{"formula": "RbEu(SO4)2", "sg": "C2/c", "xc": "DFT (r2SCAN)", "elastic constant C46 [GPa]": -7.0}